Computed values

| Formula | Case | Theory | Remark | Result |
|---|---|---|---|---|
| H₂O₂-mediated oxidation of the silicon model compound Si(SiH₃)₃–H at the Si–H bond in aqueous solution | with 4 extra water molecules treated explicitly, 1 mol L⁻¹ etchant, oxidation via a multistep mechanism | PBE0-D3(BJ)/SMD//B3LYP-D4 | this method missed its lab check; the change with temperature is unreliable | log10 k (Eyring, per bond, k in s⁻¹, 80 °C, 1 M etchant) -8.0 |
| HCl-mediated Ga–N bond scission in the GaN model cluster Ga(OH)F(H₂O)-NHGa(OH)₂(H₂O) in water | via initial addition of the incoming ligand to the metal, 1 M etchant as a preformed complex, 3 added explicit waters | ωB97M-V/C-PCM//B3LYP-D4 | this method missed its lab check; the change with temperature is unreliable; the metal has fewer neighbors than in many solids, so may react far more easily than its film; the metal may hold too few waters; ωB97M-V's barriers on metals are below measured ones; forms with a further bridge, which can be much lower, were left out | log10 k (Eyring, per bond, k in s⁻¹, 80 °C, 1 M preassociated etchant) 5.9 |
| the aqueous oxidation of the Si-H bond of Si(OH)3-H by H2O2 with NH3 | 3 further explicit waters, etchant at 1 mol/L, its parts already together, multistep oxidation | LC-ωPBE-D3(BJ)/SMD//B3LYP-D4 | this method missed its lab check; the change with temperature is unreliable | log10 k (Eyring, per bond, k in s⁻¹, 80 °C, 1 M preassociated etchant) -4.6 |
| aqueous oxidation of the Si-Sb bond of Si(OH)3-SbH2 (a cluster model of antimony-doped silicon) by H2O2 | with 3 extra water molecules treated explicitly, 1 mol L⁻¹ etchant, oxidation via a multistep mechanism | ωB97M-V/C-PCM//B3LYP-D4 | this method missed its lab check; the change with temperature is unreliable | log10 k (Eyring, per bond, k in s⁻¹, 80 °C, 1 M etchant) -3.4 |
| aqueous cleavage of the Al-N bond of Al(OH)2(H2O)-NHAl(OH)2(H2O) (a cluster model of AlN) by NH2OH (by its O) | extra explicit waters: 3, etchant: 1 M, path: new group binds to the metal first | r2SCAN-D4/SMD//B3LYP-D4 | this method missed its lab check; the metal has fewer neighbors than in many solids, so may react far more easily than its film; the metal may hold too few waters; ωB97M-V's barriers on metals are below measured ones; forms with a further bridge, which can be much lower, were left out | log10 k (Eyring, per bond, k in s⁻¹, 25 °C, 1 M etchant) 2.2 |
| the aqueous cleavage of the Si-Si bond of Si(SiH3)(OH)2-SiH3 (a cluster model of silicon) by HF | 4 further explicit waters, etchant at 1 mol/L, associative path | PBE0-D3(BJ)/SMD//B3LYP-D4 | this method missed its lab check; the change with temperature is unreliable | log10 k (Eyring, per bond, k in s⁻¹, 80 °C, 1 M etchant) 0.5 |
| F⁻-mediated splitting of GeH(SiH₃)₂-OH (SiGe model cluster) at its Ge–O bond under aqueous conditions | extra explicit waters: 3, etchant: 1 M, mechanism: associative | PBE0-D3(BJ)/SMD//B3LYP-D4 | this method missed its lab check; the change with temperature is unreliable; rough, as its top isn't a saddle | log10 k (Eyring, per bond, k in s⁻¹, 80 °C, 1 M etchant) -2.0 |
| aqueous cleavage of the Si-O bond of Si(CH3)2-O in the ring Si(CH3)2O(SiH2O)3 (a cluster model of a low-k organosilicate) by water | extra explicit H2O: 3, medium: pure water, mechanism: direct with no adduct | ωB97M-V/C-PCM//B3LYP-D4 | this method missed its lab check; the change with temperature is unreliable | log10 of the reaction rate per bond in 1/s from the Eyring equation for pure water at 80 °C -9.9; log10 of the reaction rate per bond in 1/s from the Eyring equation for pure water at 160 °C -7.6 |
| the aqueous cleavage of the Cd-Se bond of Cd(OH)(H2O)2-SeH (a cluster model of CdSe) by H3PO4 | 3 further explicit waters, etchant at 1 mol/L, direct path with no adduct | PBE0-D3(BJ)/SMD//B3LYP-D4 | this method missed its lab check; the change with temperature is unreliable; the metal has fewer neighbors than in many solids, so may react far more easily than its film; the metal may hold too few waters; ωB97M-V's barriers on metals are below measured ones | log10 k (Eyring, per bond, k in s⁻¹, 80 °C, 1 M etchant) 4.5; log10 k (Eyring, per bond, k in s⁻¹, 160 °C, 1 M etchant) 6.3 |
| aqueous cleavage of the Si-H bond in Si(SiH₃)(OH)₂-H (Si cluster model) by HF with H₃O⁺ | with 3 extra water molecules treated explicitly, 1 mol L⁻¹ preassembled etchant, via an associative pathway | ωB97M-V/C-PCM//B3LYP-D4 | this method missed its lab check; the change with temperature is unreliable | log10 k (Eyring, per bond, k in s⁻¹, 80 °C, 1 M preassociated etchant) 0.3 |
| the aqueous cleavage of the Si-Cl bond of Si(SiH3)3-Cl (a cluster model of silicon after a halogen's etch) by water | 1 further explicit water, in pure water, direct path with no adduct | LC-ωPBE-D3(BJ)/SMD//B3LYP-D4 | this method missed its lab check; the change with temperature is unreliable; rough, as its top isn't a saddle; a lower path may exist | log10 of the reaction rate per bond in 1/s from the Eyring equation for pure water at 80 °C -1.5; log10 of the reaction rate per bond in 1/s from the Eyring equation for pure water at 160 °C -0.1 |
| aqueous-phase Ti–O bond breaking by the HF₂⁻ anion in titanium silicate modeled by the Ti(OH)₃-OSi(OH)₃ cluster | extra explicit waters: 3, etchant: 1 M, path: new group binds to the metal first | r2SCAN-D4/SMD//B3LYP-D4 | this method missed its lab check; the change with temperature is unreliable; the metal has fewer neighbors than in many solids, so may react far more easily than its film; the metal may hold too few waters; ωB97M-V's barriers on metals are below measured ones; forms with a further bridge, which can be much lower, were left out | log10 k (Eyring, per bond, k in s⁻¹, 80 °C, 1 M etchant) 8.0 |
| Sn–O bond cleavage in Sn(OH)₃-OSn(OH)₂CH₃ (tin-oxo photoresist cluster model) by H₃PO₄ in aqueous solution | extra explicit waters: 3, etchant: 1 M, path: new group binds to the metal first | r2SCAN-D4/SMD//B3LYP-D4 | this method missed its lab check; the change with temperature is unreliable; rough, as its top isn't a saddle; the metal has fewer neighbors than in many solids, so may react far more easily than its film; the metal may hold too few waters; ωB97M-V's barriers on metals are below measured ones; forms with a further bridge, which can be much lower, were left out | log10 k (Eyring, per bond, k in s⁻¹, 80 °C, 1 M etchant) 6.6; log10 k (Eyring, per bond, k in s⁻¹, 160 °C, 1 M etchant) 7.7 |
| aqueous cleavage of the Ge-O bond in Ge(GeH₃)₃-OGeH₃ (cluster model of germanium's native oxide) by HCl | with 3 extra water molecules treated explicitly, 1 mol L⁻¹ preassembled etchant, via an associative pathway | ωB97M-V/C-PCM//B3LYP-D4 | this method missed its lab check; the change with temperature is unreliable; rough, as its top isn't a saddle | log10 k (Eyring, per bond, k in s⁻¹, 80 °C, 1 M preassociated etchant) 6.8 |
| aqueous-phase reaction of H₃PO₄ with Ge(GeH₃)₃–OH (germanium cluster model) that breaks the Ge–O bond | extra explicit waters: 3, etchant: 1 M, mechanism: associative | ωB97M-V/C-PCM//B3LYP-D4 | this method missed its lab check; the change with temperature is unreliable; rough, as its top isn't a saddle | log10 k (Eyring, per bond, k in s⁻¹, 80 °C, 1 M etchant) 1.6; log10 k (Eyring, per bond, k in s⁻¹, 160 °C, 1 M etchant) 1.9 |
| the aqueous cleavage of the Ge-O bond of Ge(OGeH3)2(OH)-OGeH3 (a cluster model of GeO2) by acid hydrolysis with H3O⁺ | 3 further explicit waters, etchant at 1 mol/L, associative path | PBE0-D3(BJ)/SMD//B3LYP-D4 | this method missed its lab check; the change with temperature is unreliable; probably too high, as the hydronium must stay beside the bond | log10 k (Eyring, per bond, k in s⁻¹, 80 °C, 1 M etchant) 4.3; log10 k (Eyring, per bond, k in s⁻¹, 160 °C, 1 M etchant) 3.8 |
| the aqueous cleavage of the Si-C bond of SiF3-CH2OH (a cluster model of a low-k film, as made or after a plasma) by acid hydrolysis with H3O⁺ | 3 further explicit waters, etchant at 1 mol/L, associative path | r2SCAN-D4/SMD//B3LYP-D4 | this method missed its lab check; the change with temperature is unreliable; probably too high, as the hydronium must stay beside the bond | log10 k (Eyring, per bond, k in s⁻¹, 80 °C, 1 M etchant) -10.4; log10 k (Eyring, per bond, k in s⁻¹, 160 °C, 1 M etchant) -8.2 |
| SiH₃-SiH₃ silicon cluster model with its Si-Si bond oxidized by H₂O₂ in aqueous solution | 1 explicit waters beyond the reactants, c(etchant) = 1 mol/L, one-step oxidation | LC-ωPBE-D3(BJ)/SMD//B3LYP-D4 | this method missed its lab check; the change with temperature is unreliable | log10 k (Eyring, per bond, k in s⁻¹, 80 °C, 1 M etchant) -10.6 |
| the aqueous cleavage of the Mo-O bond of MoO2(OH)-OMoO2OH (a cluster model of MoO3) by F⁻ | 6 further explicit waters, etchant at 1 mol/L, a path on which the metal first binds the new group | r2SCAN-D4/SMD//B3LYP-D4 | this method missed its lab check; the change with temperature is unreliable; rough, as its top isn't a saddle; the metal has fewer neighbors than in many solids, so may react far more easily than its film; the metal may hold too few waters; ωB97M-V's barriers on metals are below measured ones; forms with a further bridge, which can be much lower, were left out | log10 k (Eyring, per bond, k in s⁻¹, 80 °C, 1 M etchant) 8.3 |
| the aqueous cleavage of the Ti-O bond of Ti(OH)2F-OTi(OH)3 (a cluster model of TiO2) by H3PO4 | 3 further explicit waters, etchant at 1 mol/L, a path on which the metal first binds the new group | ωB97M-V/C-PCM//B3LYP-D4 | this method missed its lab check; the change with temperature is unreliable; the vibrations don't confirm a saddle; the metal has fewer neighbors than in many solids, so may react far more easily than its film; the metal may hold too few waters; ωB97M-V's barriers on metals are below measured ones; forms with a further bridge, which can be much lower, were left out | log10 k (Eyring, per bond, k in s⁻¹, 80 °C, 1 M etchant) 3.2; log10 k (Eyring, per bond, k in s⁻¹, 160 °C, 1 M etchant) 4.7 |
| the aqueous cleavage of the Si-C bond of Si(OH)-CH2 at a corner of the cage Si4(CH2)6, whose other corners bear H (a cluster model of SiC) by water | 3 further explicit waters, in pure water, dissociative path | ωB97M-V/C-PCM//B3LYP-D4 | this method missed its lab check; the change with temperature is unreliable | log10 of the reaction rate per bond in 1/s from the Eyring equation for pure water at 80 °C -20.6; log10 of the reaction rate per bond in 1/s from the Eyring equation for pure water at 160 °C -16.1 |
| the aqueous cleavage of the Si-O bond of Si(OH)3-OSiH3 (a cluster model of SiO2) by HF2⁻ | 6 further explicit waters, etchant at 1 mol/L, associative path | ωB97M-V/C-PCM//B3LYP-D4 | this method missed its lab check; the change with temperature is unreliable | log10 k (Eyring, per bond, k in s⁻¹, 80 °C, 1 M etchant) 2.2 |
| attack of two HF on the Si–N bond of Si(OSiH₃)₃–NHSiH₃ (SiON cluster model) in water | with 3 extra water molecules treated explicitly, 1 mol L⁻¹ preassembled etchant, via an associative pathway | PBE0-D3(BJ)/SMD//B3LYP-D4 | this method missed its lab check; the change with temperature is unreliable; ωB97M-V's Si-N barriers are far below those from measured etch rates | log10 k (Eyring, per bond, k in s⁻¹, 80 °C, 1 M preassociated etchant) 2.9 |
| aqueous-phase reaction of HF₂⁻/NH₄⁺ with the low-k OSG model cluster Si(CH₃)₂(OH)–OSiH₃ that breaks the Si–O bond | with 3 extra water molecules treated explicitly, 1 mol L⁻¹ preassembled etchant, via an associative pathway | ωB97M-V/C-PCM//B3LYP-D4 | this method missed its lab check; the change with temperature is unreliable | log10 k (Eyring, per bond, k in s⁻¹, 80 °C, 1 M preassociated etchant) 0.0 |